r2SCAN meta-GGA predicts that YMgAgIn (F-43m) has an ε1 at 633 nm of 0.78 and an absorptive part ε2 of the complex permittivity for 633 nm light of 15.

r2SCAN meta-GGA predicts that La5RuSn2 (Pbam) has an ε1 at 633 nm of 4.4 and an absorptive part ε2 of the complex permittivity for 633 nm light of 18.

r2SCAN meta-GGA gives Cu3InSe4 (I-42m) an ε1 at 633 nm of 1.3 and an absorptive part ε2 of the complex permittivity for 633 nm light of 0.71.

r2SCAN meta-GGA predicts that Y2Ag2Ga3 (Cmcm) has an ε1 at 633 nm of 0.44 and an absorptive part ε2 of the complex permittivity for 633 nm light of 16.

r2SCAN meta-GGA predicts that ScGeSi (Cmcm) has an ε1 at 633 nm of -3.4 and an absorptive part ε2 of the complex permittivity for 633 nm light of 19.

r2SCAN meta-GGA gives Mg2Pd9Au (P4/mmm) an ε1 at 633 nm of -9.6 and an absorptive part ε2 of the complex permittivity for 633 nm light of 16.

r2SCAN meta-GGA gives Ni7Ir (Fm-3m) an ε1 at 633 nm of -13 and an absorptive part ε2 of the complex permittivity for 633 nm light of 28.

r2SCAN meta-GGA predicts that Ca2Ir3As4 (Fmmm) has an ε1 at 633 nm of 15 and an absorptive part ε2 of the complex permittivity for 633 nm light of 16.

r2SCAN meta-GGA gives Sc2PdSi3 (Cm) an ε1 at 633 nm of 0.08 and an absorptive part ε2 of the complex permittivity for 633 nm light of 20.

r2SCAN meta-GGA gives SrMgCuGe2 (I-4m2) an ε1 at 633 nm of 2.8 and an absorptive part ε2 of the complex permittivity for 633 nm light of 15.

r2SCAN meta-GGA predicts that YZrCu4Si4 (P4/mmm) has an ε1 at 633 nm of -0.10 and an absorptive part ε2 of the complex permittivity for 633 nm light of 21.

r2SCAN meta-GGA gives Ti2MoPt (P4/mmm) an ε1 at 633 nm of -9.3 and an absorptive part ε2 of the complex permittivity for 633 nm light of 39.

r2SCAN meta-GGA gives TaRhIr2 (P4/mmm) an ε1 at 633 nm of 23 and an absorptive part ε2 of the complex permittivity for 633 nm light of 28.

r2SCAN meta-GGA gives Rh6Ga5Si (Immm) an ε1 at 633 nm of 3.8 and an absorptive part ε2 of the complex permittivity for 633 nm light of 14.

r2SCAN meta-GGA gives Sc4Rh2Ag (R-3m) an ε1 at 633 nm of -3.6 and an absorptive part ε2 of the complex permittivity for 633 nm light of 13.

r2SCAN meta-GGA predicts that SrMg4Pd2 (P42/mnm) has an ε1 at 633 nm of -12 and an absorptive part ε2 of the complex permittivity for 633 nm light of 10.